Within LAK on r2SCAN geometries, an O atom (bonded to 1 In and 3 Zn; 3.13 Å from the defect) at interstitial H (charge -1; as a hydroxyl; nearest metals Zn at 2.5 Å, Zn at 2.6 Å, Zn at 2.6 Å, Zn at 2.6 Å and In at 2.7 Å) in amorphous oxide with a metal composition of In:Ga:Zn = 1:1:2 (remark: such values missed their lab check; a learned potential made the glass; it may ionize in a larger cell; metals trap two of the electrons, and in HSE06 such forms are almost never as stable as charge +1; includes a lasting rearrangement of the glass) is found to have a C_Q(¹⁷O) of 2.53 MHz.
Within DFT (r2SCAN), an O atom (bonded to 2 Ga and 1 Zn; 3.86 Å from the defect) at interstitial H (charge -1; as H on metal; nearest metals Zn at 1.7 Å, Ga at 1.7 Å, Ga at 2.8 Å, Ga at 3.0 Å and Ga at 3.4 Å) in amorphous ternary oxide containing gallium and zinc in a mole ratio of 2 to 1 (remark: such values missed their lab check; a learned potential made the glass; usually not the lowest form at this charge) is found to have a C_Q(¹⁷O) of 6.59 MHz and an asymmetry parameter η of the electric field gradient tensor of 0.29.
Within LAK on r2SCAN geometries, an O atom (bonded to 1 In and 3 Zn; 3.65 Å from the defect) at two interstitial H from a split H2 (charge 0; as one H on metal and a hydroxyl; the metals nearest to either H are Zn at 1.8 Å, In at 2.0 Å, Zn at 2.5 Å, In at 2.6 Å and In at 2.6 Å) in amorphous ternary oxide containing indium and zinc in a mole ratio of 2 to 1 (remark: such values missed their lab check; a learned potential made the glass) is found to have a C_Q(¹⁷O) of 2.04 MHz.
Within DFT (r2SCAN), an O atom (bonded to 2 Ga; to 1 In and 2 Ga without the defect; 1.41 Å from the defect) at interstitial H (charge -1; as a hydroxyl; nearest metals Ga at 2.4 Å, Ga at 2.5 Å, In at 2.6 Å, Ga at 2.8 Å and In at 3.2 Å) in amorphous In-Ga-Zn oxide (In:Ga:Zn = 2:3:1) (remark: such values missed their lab check; a learned potential made the glass; the structure isn't a minimum in HSE06; metals trap two of the electrons, and in HSE06 such forms are almost never as stable as charge +1) is found to have a C_Q(¹⁷O) of -4.03 MHz and an asymmetry parameter η of the electric field gradient tensor of 0.81.
Within LAK on r2SCAN geometries, an O atom (bonded to 2 In and 1 Zn; 2.95 Å from the defect) at interstitial H (charge -1; as a hydroxyl; nearest metals Zn at 2.3 Å, Zn at 2.4 Å, In at 3.0 Å, Ga at 3.0 Å and In at 3.0 Å) in a-InGaZnO4 obtained at a quenching rate of 270 K ps⁻¹ (remark: such values missed their lab check; a learned potential made the glass; metals trap two of the electrons, and in HSE06 such forms are almost never as stable as charge +1) is found to have a C_Q(¹⁷O) of 4.10 MHz.
Within DFT (r2SCAN), an O atom (bonded to 3 In and 1 Ga at 2.14 to 2.22 Å) in amorphous oxide with a metal composition of In:Ga:Zn = 5:1:3 (defect-free, melt-quenched sample 6) (remark: such values missed their lab check; a learned potential made the glass; the sign means little, as η is near 1) is found to have a C_Q(¹⁷O) of 1.77 MHz and an asymmetry parameter η of the electric field gradient tensor of 0.97.
An O atom (bonded to 3 In and 1 Zn at 2.08 to 2.19 Å) in amorphous ternary oxide containing indium and zinc in a mole ratio of 1 to 1 (defect-free, melt-quenched sample 7) was studied in HSE06 on r2SCAN geometries (remark: such values missed their lab check; a learned potential made the glass), where its C_Q(¹⁷O) equals 3.63 MHz.
An O atom (bonded to 3 In and 1 Ga; 3.22 Å from the defect) at an O vacancy holding two H (charge +2; as one H on metal and a hydroxyl; the missing O was bonded to 1 In and 2 Zn; nearest metals Zn at 1.9 Å, Zn at 2.0 Å, In at 2.1 Å, In at 3.3 Å and Ga at 3.4 Å) in amorphous oxide with a metal composition of In:Ga:Zn = 3:1:2 was studied in LAK on r2SCAN geometries (remark: such values missed their lab check; a learned potential made the glass; the sign means little, as η is near 1), where its C_Q(¹⁷O) equals 2.40 MHz.
Within HSE06 on r2SCAN geometries, an O atom (bonded to 2 In and 1 Ga at 1.84 to 2.28 Å) in amorphous ternary oxide containing indium and gallium in a mole ratio of 1 to 2 (defect-free, melt-quenched sample 6) (remark: such values missed their lab check; a learned potential made the glass) is found to have a C_Q(¹⁷O) of 5.10 MHz.
Within DFT (r2SCAN), an O atom (bonded to 2 Ga and 1 Zn; 2.68 Å from the defect) at interstitial H (charge +1; as a hydroxyl; nearest metals Ga at 2.5 Å, Ga at 2.6 Å, Ga at 3.1 Å, Ga at 3.4 Å and Ga at 3.5 Å) in amorphous ternary oxide containing gallium and zinc in a mole ratio of 5 to 1 (remark: such values missed their lab check; a learned potential made the glass) is found to have a C_Q(¹⁷O) of 4.63 MHz and an asymmetry parameter η of the electric field gradient tensor of 0.78.
Within LAK on r2SCAN geometries, an O atom (bonded to 4 In; 3.97 Å from the defect) at an O vacancy with one H 3.4 Å away (charge -1; as H on metal; the missing O was bonded to 1 In, 1 Ga and 2 Zn; the metals nearest to the vacant site are In at 1.4 Å, In at 2.1 Å, In at 2.1 Å, Zn at 3.0 Å and Ga at 3.4 Å) in amorphous oxide with a metal composition of In:Ga:Zn = 4:2:3 (remark: such values missed their lab check; a learned potential made the glass; metals trap two of the electrons, and in HSE06 such forms are almost never as stable as charge +1) is found to have a C_Q(¹⁷O) of 2.27 MHz.
Within HSE06 on r2SCAN geometries, an O atom (bonded to 1 In, 1 Ga and 2 Zn; 3.11 Å from the defect) at an O vacancy (charge 0; the missing O was bonded to 3 In and 1 Zn; nearest metals In at 2.0 Å, Zn at 2.4 Å, In at 2.5 Å, In at 2.5 Å and In at 3.0 Å) in amorphous oxide with a metal composition of In:Ga:Zn = 1:3:6 (remark: such values missed their lab check; a learned potential made the glass; it may ionize in a larger cell) is found to have a C_Q(¹⁷O) of -2.29 MHz.
Within DFT (r2SCAN), an O atom (bonded to 4 In; 2.90 Å from the defect) at an O vacancy with one H 2.9 Å away (charge -1; as H on metal; the missing O was bonded to 3 In and 1 Zn; the metals nearest to the vacant site are In at 1.9 Å, In at 2.1 Å, Zn at 2.2 Å, In at 2.2 Å and In at 3.6 Å) in amorphous oxide with a metal composition of In:Ga:Zn = 4:1:1 (remark: such values missed their lab check; a learned potential made the glass; it may ionize in a larger cell; metals trap two of the electrons, and in HSE06 such forms are almost never as stable as charge +1) is found to have a C_Q(¹⁷O) of 1.02 MHz and an asymmetry parameter η of the electric field gradient tensor of 0.28.
Within DFT (r2SCAN), an O atom (bonded to 1 In and 2 Ga; 3.84 Å from the defect) at an O vacancy (charge 0; the missing O was bonded to 3 Ga; nearest metals Ga at 1.5 Å, Ga at 1.7 Å, Ga at 2.5 Å, Ga at 3.3 Å and Ga at 3.5 Å) in amorphous oxide with a metal composition of In:Ga:Zn = 1:4:1 (remark: such values missed their lab check; a learned potential made the glass) is found to have a C_Q(¹⁷O) of 3.18 MHz and an asymmetry parameter η of the electric field gradient tensor of 0.77.
An O atom (bonded to 1 In and 3 Zn; 3.60 Å from the defect) at interstitial H (charge -1; as a hydroxyl; nearest metals Zn at 2.2 Å, Zn at 2.4 Å, Zn at 2.5 Å, In at 2.7 Å and In at 2.7 Å) in amorphous ternary oxide containing indium and zinc in a mole ratio of 1 to 2 was studied in LAK on r2SCAN geometries (remark: such values missed their lab check; a learned potential made the glass; metals trap two of the electrons, and in HSE06 such forms are almost never as stable as charge +1; includes a lasting rearrangement of the glass), where its C_Q(¹⁷O) equals -1.73 MHz.
Within DFT (r2SCAN), an O atom (bonded to 2 In and 1 Ga; 3.39 Å from the defect) at an O vacancy (charge +2; the missing O was bonded to 1 In, 1 Ga and 2 Zn; nearest metals Ga at 2.0 Å, Zn at 2.1 Å, Zn at 2.5 Å, In at 2.7 Å and Ga at 3.5 Å) in amorphous oxide with a metal composition of In:Ga:Zn = 1:3:2 (remark: such values missed their lab check; a learned potential made the glass; includes a lasting rearrangement of the glass; the sign means little, as η is near 1) is found to have a C_Q(¹⁷O) of 4.53 MHz and an asymmetry parameter η of the electric field gradient tensor of 0.91.
An O atom (bonded to 3 In at 2.06 to 2.19 Å) in amorphous In-Ga oxide (In:Ga = 3:1) (defect-free, quenched sample 6) was studied in DFT (r2SCAN) (remark: such values missed their lab check; a learned potential made the glass), where its C_Q(¹⁷O) equals 5.21 MHz and its asymmetry parameter η of the electric field gradient tensor equals 0.19.
Within HSE06 on r2SCAN geometries, an O atom (bonded to 1 Ga and 3 Zn; 2.49 Å from the defect) (the higher in coupling of 2 such) at an O vacancy holding one H (charge +1; as H on metal; the missing O was bonded to 5 Zn; nearest metals Zn at 1.9 Å, Zn at 2.3 Å, Zn at 2.3 Å, Zn at 2.4 Å and Zn at 2.7 Å) in amorphous ternary oxide containing gallium and zinc in a mole ratio of 1 to 5 (remark: such values missed their lab check; a learned potential made the glass) is found to have a C_Q(¹⁷O) of -3.16 MHz.
An O atom (bonded to 1 In, 1 Ga and 1 Zn at 1.82 to 2.10 Å) in amorphous oxide with a metal composition of In:Ga:Zn = 1:1:4 (defect-free, melt-quenched sample 6) was studied in DFT (r2SCAN) (remark: such values missed their lab check; a learned potential made the glass), where its C_Q(¹⁷O) equals 5.64 MHz and its asymmetry parameter η of the electric field gradient tensor equals 0.86.
Within HSE06 on r2SCAN geometries, an O atom (bonded to 4 In; 3.65 Å from the defect) (the lower in coupling of 2 such) at interstitial H (charge -1; as a hydroxyl; nearest metals In at 2.5 Å, In at 2.6 Å, In at 2.6 Å, In at 2.7 Å and In at 3.0 Å) in amorphous In2O3 (remark: such values missed their lab check; a learned potential made the glass; it may ionize in a larger cell; metals trap two of the electrons, and in HSE06 such forms are almost never as stable as charge +1; includes a lasting rearrangement of the glass) is found to have a C_Q(¹⁷O) of -3.61 MHz.
An O atom (bonded to 1 Ga and 3 Zn at 1.83 to 2.31 Å) in amorphous ternary oxide containing gallium and zinc in a mole ratio of 1 to 1 (defect-free, melt-quenched sample 3) was studied in HSE06 on r2SCAN geometries (remark: such values missed their lab check; a learned potential made the glass), where its C_Q(¹⁷O) equals -3.79 MHz.
Within HSE06 on r2SCAN geometries, an O atom (of a hydroxyl; neighbours Zn at 1.88 Å (which has 4 O), Zn at 1.90 Å (3 O); H at 0.973 Å; 0.97 Å from the defect) at interstitial H (charge -1; as a hydroxyl; nearest metals Zn at 2.4 Å, Zn at 2.4 Å, Ga at 2.5 Å, Zn at 2.9 Å and Zn at 3.1 Å) in amorphous ternary oxide containing gallium and zinc in a mole ratio of 1 to 2 (remark: such values missed their lab check; a learned potential made the glass; metals trap two of the electrons, and in HSE06 such forms are almost never as stable as charge +1; includes a lasting rearrangement of the glass) is found to have a C_Q(¹⁷O) of -6.50 MHz and an asymmetry parameter η of the electric field gradient tensor of 0.81.
An O atom (bonded to 2 In and 2 Zn; 2.59 Å from the defect) at interstitial H (charge -1; as a hydroxyl; nearest metals Zn at 2.5 Å, In at 2.5 Å, Zn at 2.5 Å, Zn at 2.6 Å and In at 2.7 Å) in amorphous oxide with a metal composition of In:Ga:Zn = 2:1:3 was studied in LAK on r2SCAN geometries (remark: such values missed their lab check; a learned potential made the glass; it may ionize in a larger cell; metals trap two of the electrons, and in HSE06 such forms are almost never as stable as charge +1), where its C_Q(¹⁷O) equals -1.41 MHz.
An O atom (bonded to 2 In and 1 Ga at 1.81 to 2.16 Å) in amorphous ternary oxide containing indium and gallium in a mole ratio of 1 to 1 (defect-free, melt-quenched sample 5) was studied in HSE06 on r2SCAN geometries (remark: such values missed their lab check; a learned potential made the glass), where its C_Q(¹⁷O) equals -4.44 MHz.
Within LAK on r2SCAN geometries, an O atom (bonded to 2 In and 2 Zn; to 3 In and 2 Zn without the defect; 3.26 Å from the defect) at an O vacancy (charge +2; the missing O was bonded to 1 In and 3 Zn; nearest metals Zn at 2.3 Å, In at 2.3 Å, Zn at 2.6 Å, Zn at 2.7 Å and Zn at 2.7 Å) in amorphous ternary oxide containing indium and zinc in a mole ratio of 1 to 3 (remark: such values missed their lab check; a learned potential made the glass) is found to have a C_Q(¹⁷O) of 0.90 MHz.
Within HSE06 on r2SCAN geometries, an O atom (bonded to 1 In and 2 Ga; 2.14 Å from the defect) at interstitial H (charge -1; as a hydroxyl; nearest metals Ga at 2.2 Å, Ga at 2.3 Å, Ga at 2.3 Å, Ga at 2.6 Å and Ga at 2.7 Å) in amorphous ternary oxide containing indium and gallium in a mole ratio of 1 to 5 (remark: such values missed their lab check; a learned potential made the glass; metals trap two of the electrons, and in HSE06 such forms are almost never as stable as charge +1; includes a lasting rearrangement of the glass) is found to have a C_Q(¹⁷O) of 6.43 MHz.
Within LAK on r2SCAN geometries, an O atom (bonded to 1 In and 2 Zn; 2.75 Å from the defect) at an O vacancy holding one H (charge +1; as H on metal; the missing O was bonded to 2 In and 2 Zn; nearest metals Zn at 2.0 Å, In at 2.2 Å, Zn at 2.3 Å, In at 2.4 Å and In at 2.8 Å) in amorphous In-Zn oxide (In:Zn = 1:5) (remark: such values missed their lab check; a learned potential made the glass) is found to have a C_Q(¹⁷O) of 3.58 MHz.
An O atom (bonded to 2 In and 1 Ga at 1.90 to 2.17 Å) in amorphous oxide with a metal composition of In:Ga:Zn = 1:2:1 (defect-free, melt-quenched sample 7) was studied in HSE06 on r2SCAN geometries (remark: such values missed their lab check; a learned potential made the glass), where its C_Q(¹⁷O) equals 5.21 MHz.
Within DFT (r2SCAN), an O atom (bonded to 3 Ga at 1.83 to 1.89 Å) (the highest in coupling of 3 such) in amorphous Ga2O3 (defect-free, melt-quenched sample 6) (remark: such values missed their lab check; a learned potential made the glass) is found to have a C_Q(¹⁷O) of 6.76 MHz and an asymmetry parameter η of the electric field gradient tensor of 0.20.
An O atom (bonded to 4 In at 2.09 to 2.25 Å) in amorphous In-Ga-Zn oxide (In:Ga:Zn = 10:1:1) (defect-free, quenched sample 5) was studied in HSE06 on r2SCAN geometries (remark: such values missed their lab check; a learned potential made the glass), where its C_Q(¹⁷O) equals -2.24 MHz.
Within LAK on r2SCAN geometries, an O atom (bonded to 4 In; 2.95 Å from the defect) at an O vacancy holding one H (charge +1; as H on metal; the missing O was bonded to 2 In and 1 Zn; nearest metals Zn at 1.9 Å, In at 2.2 Å, In at 2.5 Å, Zn at 3.2 Å and In at 3.2 Å) in amorphous In-Zn oxide (In:Zn = 5:1) (remark: such values missed their lab check; a learned potential made the glass) is found to have a C_Q(¹⁷O) of 3.16 MHz.
Within LAK on r2SCAN geometries, an O atom (bonded to 1 In and 3 Zn; 3.95 Å from the defect) at an O vacancy with one H 2.1 Å away (charge -1; as H on metal; the missing O was bonded to 2 In and 2 Zn; the metals nearest to the vacant site are In at 1.4 Å, Zn at 2.2 Å, Zn at 2.6 Å, Zn at 2.7 Å and In at 2.7 Å) in amorphous In-Ga-Zn oxide (In:Ga:Zn = 5:1:6) (remark: such values missed their lab check; a learned potential made the glass; the structure isn't a minimum in HSE06; it may ionize in a larger cell; metals trap two of the electrons, and in HSE06 such forms are almost never as stable as charge +1) is found to have a C_Q(¹⁷O) of 2.29 MHz.